Bi1 Ni1 O6 Sr2 in #14 | r2SCAN+U | EFG V_zz (Sr): -4.42 ×10²¹ V/m² | asymmetry parameter of the electric field gradient at Sr: 0.58 | magnitude of e²qQ/h at the Sr site: 32.6 MHz | position of the highest-frequency peak in the strontium NQR spectrum: 5.29 MHz | EFG V_zz (Bi): -21.9 ×10²¹ V/m² | asymmetry parameter of the electric field gradient at Bi: 0.10
Ca(N3)2·2H2O in #14 | r2SCAN+rVV10 | B_0: 45 GPa
AgMgGaF6 in P-31c | r2SCAN | slope of E_g versus pressure: -55.2 meV/GPa | calculated band gap volume deformation potential: 2.74 eV | calculated direct-gap volume deformation potential a_V: 2.74 eV | bulk modulus B: 49.7 GPa
Ba1 Nb2 O11 P2 in #166 | r2SCAN shifted to the HSE06 gap | long-wavelength refractive index: 1.89 | electronic dielectric constant: 3.58 | refractive index n (λ = 589 nm): 1.95 | static electronic birefringence: 0.029 | refractive-index anisotropy at 589 nm: 0.050 | Abbe number V_d: 20